Q: What does r2SCAN+rVV10 give for HfCl4 adsorbed on pristine Cu(110) (1.08 nm² periodic slab model)?
A: The molecular adsorption energy (negative if bound) is -2.57 eV.

Task: estimate the RPBE//r2SCAN+rVV10 result for the etch step (*Ge)2SiF2 → the surface without it + SiF2(g) (SiF2 leaving; once the site has reacted with 1 F2; Ge in place of two of the site's Si neighbours) on Si(100)-(2×1):F with one F on each dimer atom (in-plane supercell area: 1.18 nm2) (remark: r2SCAN+rVV10 missed its lab check on desorption).
Answer: reaction energy (to the separated products) 1.49 eV and desorption energy of the gaseous product -0.13 eV

Q: What does RPBE//rev-vdW-DF2 give for the reaction CCHCHCHC* → CHCHCHC* + C* on Rh(111) (remark: not checked against measurements)?
A: The reaction energy (each species adsorbed separately) is 0.76 eV.

Task: estimate the r2SCAN+rVV10 result for the reaction Si-C + H2O → Si-OH + H-C of one molecule with one Si-C bond in hydrogenated amorphous silicon carbonitride (SiCN:H) with 39% H (modelled as Si36N22C28H54) (at one 1.89 Å bond picked for a low product, with the attacked Si bonded to 1 H, 1 N and 2 C, and the leaving C to 1 H and 3 Si at angles of 90°, 110° and 146° to the bond) (remark: this method missed its lab check on reaction energies; the glass is a bond-switching model).
Answer: reaction energy (from the free gas and the empty glass, negative if favourable) -2.16 eV